DFT results

compound	symmetry	case	theory	remark	formation energy E_f [eV]
Ga3Al3NAs5	Pm, monoclinic	neutral As vacancy (V_As) (site 4 of 5), 24-atom simulation cell, with respect to the elemental phases	PET-OMAD-S (machine-learned potential)	-	2.3
NbPt6Ga	P4/mmm, tetragonal	neutral Ga vacancy (V_Ga), 32-atom simulation cell, with respect to the elemental phases	MS-B86bl	doubtful: it includes the strain energy of another functional's geometry	2.0
ordered Zr0.5Ti0.5PtSi	P-4m2, tetragonal	neutral antisite Pt on the Ti sublattice (Pt_Ti), 48-atom simulation cell, with respect to the elemental phases	HSE06	-	4.5
ordered Ba0.5Sr0.5Al2O4	Imm2, orthorhombic	neutral O vacancy (V_O) (site 3 of 3), 28-atom simulation cell, with respect to the elemental phases	HSE06	doubtful: it includes the strain energy of another functional's geometry	6.3
PtCu2Al	C2/m, monoclinic	neutral antisite Cu on the Al sublattice (Cu_Al), 36-atom simulation cell, with respect to the elemental phases	PET-MAD-S 1.6 (machine-learned potential)	-	1.2
Ru7IrSi8	Fmmm, orthorhombic	neutral antisite Ir on the Si sublattice (Ir_Si) (next to 1 Ir, 7 Ru and 6 Si), 32-atom simulation cell, with respect to the elemental phases	r2SCAN	-	2.7
CsSrSbBr6	P312	neutral Sb-on-Br antisite, 27-atom cell, from the pure elements	SOGGA	doubtful: it includes the strain energy of another functional's geometry	3.9
W2TiMoS8	P3m1, trigonal	neutral antisite W on the Ti sublattice (W_Ti), 48-atom simulation cell, with respect to the elemental phases	vdW-DF3-opt1	doubtful: it includes the strain energy of another functional's geometry	1.5
TaMoIr2Co4	Amm2	neutral Ir vacancy, 32-atom cell, from the pure elements	PET-OMat-S (machine-learned potential)	-	2.8
CaLa2Te3	P-3m1, trigonal	neutral native La interstitial (La_i), 24-atom simulation cell, with respect to the elemental phases	PBEsol	-	2.9
Nb2CrIr9	P4/mmm, tetragonal	neutral Ir vacancy (V_Ir) (site 3 of 4), 48-atom simulation cell, with respect to the elemental phases	PBEsol	-	3.0
Ag2RhCl6	R-3, rhombohedral	neutral Rh vacancy (V_Rh), 36-atom simulation cell, with respect to the elemental phases	rMS-RPBEl	doubtful: it includes the strain energy of another functional's geometry	2.2
Ti3AlN2	P6_3/mmc, hexagonal	neutral Ti vacancy (V_Ti) (6-fold site), 48-atom simulation cell, with respect to the elemental phases	PBEsol	-	4.1
TaRuPtPd	Pmmm, orthorhombic	neutral Pd vacancy (V_Pd), 32-atom simulation cell, with respect to the elemental phases	MACE-MPA-0 (machine-learned potential)	-	2.2
CuCd2InSe4	Cm	neutral Cd-on-In antisite, 32-atom cell, from the pure elements	PBEsol+D3	doubtful: it includes the strain energy of another functional's geometry	0.6
HfSnO4	P-421m	neutral O vacancy (next to 1 Hf and 2 Sn), 24-atom cell, from the pure elements	SCAN	doubtful: it includes the strain energy of another functional's geometry	4.9
Sc8C3N	R-3m	neutral C vacancy, 24-atom cell, from the pure elements	HSE06	doubtful: it includes the strain energy of another functional's geometry	2.4
Sc4Pd2CuGa	R-3m, rhombohedral	neutral antisite Pd on the Sc sublattice (Pd_Sc) (8-fold site), 32-atom simulation cell, with respect to the elemental phases	r2SCAN+SOC	-	0.5
NaSrGaF6	P312, trigonal	neutral F vacancy (V_F), 27-atom simulation cell, with respect to the elemental phases	r2SCAN	-	6.1
Hf6FeGe2	P31m, trigonal	neutral Hf vacancy (V_Hf) (14-fold site), 27-atom simulation cell, with respect to the elemental phases	PET-OMat-S (machine-learned potential)	-	2.2
Y3AgIn5	P31m, trigonal	neutral Y vacancy (V_Y), 27-atom simulation cell, with respect to the elemental phases	vdW-DF	doubtful: it includes the strain energy of another functional's geometry	1.8
Mg2SiGeO6	P1	neutral Mg vacancy (6-fold site), 30-atom cell, from the pure elements	rev-vdW-DF2	doubtful: it includes the strain energy of another functional's geometry	4.8
FeCo2	P4/mmm	neutral Co vacancy (next to 4 Co and 4 Fe), 24-atom cell, Co-rich	BEEF-vdW	doubtful: it includes the strain energy of another functional's geometry	1.3
Cd5ZnS3Se3	P3m1, trigonal	neutral Cd vacancy (V_Cd) (site 1 of 5), 36-atom simulation cell, with respect to the elemental phases	PBEsol	doubtful	3.6